With PBEsol, we obtain for Al3InAsSb3 (Cm) a hole effective mass (harmonic mean over directions) of 0.146 m0, a Hill-averaged shear modulus G$_{H}$ of 28.56 GPa, an E$_{VRH}$ of 72.95 GPa, an ω$_{max}$(Γ) of the simulation cell of 334.9 cm^-1, a ΔH$_{mix}$ relative to In$_{4}$AsSb$_{3}$ (I-42m) and Al$_{4}$AsSb$_{3}$ (I-42m) of 2.255 meV/atom and a ν$_{VRH}$ of 0.277.
With PBEsol+D3(BJ)-ATM, we obtain for AgBaIrH6 (F-43m) a hole effective mass (harmonic mean over directions) of 0.954 m0, an elastic stiffness constant C$_{11}$ of 83.41 GPa, an elastic stiffness constant C$_{12}$ of 39.69 GPa and an elastic stiffness constant C$_{44}$ of -32.37 GPa.
Calculations on LiZrIrPb (F-43m, #216) with PBEsol yield a hole effective mass (harmonic mean over directions) of 0.629 m0, a Hill-averaged shear modulus G$_{H}$ of 63.24 GPa, an E$_{VRH}$ of 165.0 GPa, an elastic stiffness constant C$_{11}$ of 193.8 GPa and an elastic stiffness constant C$_{12}$ of 113.9 GPa.
With WC, we obtain for RbGaSbH (P3m1) a hole effective mass (harmonic mean over directions) of 0.101 m0.
With r2SCAN, we obtain for trigonal Rb₄SeSO₆ (P3m1) (remark: doubtful) a hole effective mass (harmonic mean over directions) of 5.214 m0.
Calculations on BaMnWO$_{6}$ (P312, #149) with PBEsol+U (remark: doubtful) yield a hole effective mass (harmonic mean over directions) of 1.104 m0.
With r2SCAN, we obtain for Li2CdGeS2Se2 (C2) (remark: doubtful) a hole effective mass (harmonic mean over directions) of 0.593 m0.
Calculations on SnGeSi$_{4}$ (P3m1, #156) with r2SCAN yield a hole effective mass (harmonic mean over directions) of 0.172 m0.
With LDA, we obtain for Ag2AlBSe4 (I-4) (remark: doubtful) a hole effective mass (harmonic mean over directions) of 0.679 m0.
Calculations on RhGaBr$_{6}$ (C2, #5) with r2SCAN+D3(BJ) (remark: doubtful) yield a hole effective mass (harmonic mean over directions) of 1.896 m0.
Calculations on SrAg$_{2}$PbCl$_{6}$ (R-3, #148) with PBEsol (remark: doubtful) yield a hole effective mass (harmonic mean over directions) of 2.353 m0.
Calculations on CuAlF$_{6}$ (R-3, #148) with r2SCAN (remark: doubtful: two programs disagree under PBEsol) yield a hole effective mass (harmonic mean over directions) of 5.163 m0.
Calculations on SiBiSe3 (R-3) with r2SCAN+rVV10 yield a hole effective mass (harmonic mean over directions) of 0.506 m0.
With AK13, we obtain for monoclinic SbAsV₂O₈ (P2) (remark: doubtful) a hole effective mass (harmonic mean over directions) of 2.181 m0.
Calculations on AuCuGa2O4 (P-6m2) with r2SCAN yield a hole effective mass (harmonic mean over directions) of 0.469 m0.
With vdW-DF2, we obtain for ordered MgTe$_{0.75}$S$_{0.25}$ (P-43m, #215) (remark: doubtful) a hole effective mass (harmonic mean over directions) of 0.676 m0.
With LDA, we obtain for Cu$_{2}$InBSe$_{4}$ (I-4, #82) a hole effective mass (harmonic mean over directions) of 0.184 m0.
Calculations on Li$_{2}$HfBr$_{2}$I$_{4}$ (C2/m, #12) with r2SCAN (remark: doubtful) yield a hole effective mass (harmonic mean over directions) of 1.512 m0.
With r2SCAN, we obtain for Li$_{2}$TiO$_{3}$ (Imm2, #44) a hole effective mass (harmonic mean over directions) of 1.435 m0.
Calculations on SrPb3O4 (Pm) with r2SCAN yield a hole effective mass (harmonic mean over directions) of 0.974 m0.
With LDA, we obtain for Al$_{3}$B$_{2}$P$_{5}$ (R3m, #160) a hole effective mass (harmonic mean over directions) of 0.350 m0.
With PBEsol, we obtain for CaMgGe (F-43m, #216) a hole effective mass (harmonic mean over directions) of 1.060 m0, a Hill-averaged shear modulus G$_{H}$ of 30.76 GPa, an E$_{VRH}$ of 74.90 GPa, an elastic stiffness constant C$_{11}$ of 98.36 GPa and an elastic stiffness constant C$_{12}$ of 17.09 GPa.
With r2SCAN, we obtain for Sc2O2S (Immm) a hole effective mass (harmonic mean over directions) of 1.585 m0 and an ω$_{max}$(Γ) of the simulation cell of 599.2 cm^-1.
Calculations on Rb$_{2}$NaP (P6$_{3}$/mmc, #194) with r2SCAN (remark: doubtful) yield a hole effective mass (harmonic mean over directions) of 1.163 m0.